{"compound": "methylated amorphous SiO2 (a model of SiOCH), with 2.8 Si-CH3 and 1.4 OH per nm²", "system": "reaction [C2H2O2]H* + RuO4 → [C2H2O2]ORuO2(OH)* at a full inhibitor layer of acetic acid (bound by AcOH + OH* → C2H3O2* + H2O; 0.7 per nm²), 1.45 nm² cell", "method": "r2SCAN+rVV10", "remark": "not checked against measurements; one patch of a glass that a learned potential made; the slab may have a lower form", "transition-state energy relative to the separated reactants [eV]": 0.80, "activation barrier from the adsorbed state [eV]": 1.40, "E(adsorbed products) − E(separated reactants) [eV]": -0.85}